Computed values

1. AgSbTe (space group C2/m): GGA-PBEsol mean atomic volume 27 Å³ per atom
2. ZrTi₂N₃ (space group P3̄m1), substitutional oxygen impurity at the nitrogen site (site 2 of 4), site fraction 1/24: r2SCAN meta-GGA electronic DOS in a window of about ±0.4 eV centered on the Fermi energy 0.382 states/eV per atom
3. YWC₂ (space group Pnma), substitutional boron impurity at the carbon site (next to 2 W), site fraction 1/16: r2SCAN meta-GGA unit-cell edge length a 5.716 Å, lattice parameter b 3.397 Å, c-axis length 10.80 Å, mean dopant–neighbour distance over the 2 closest atoms 2.145 Å, relative change in mean atomic volume 0.677 %
4. Ca₂MgAg₄Al₃ (space group P4̄m2), substitutional gallium impurity at the magnesium site, site fraction 1/4: r2SCAN meta-GGA (remark: doubtful) substitutional energy 0.0 eV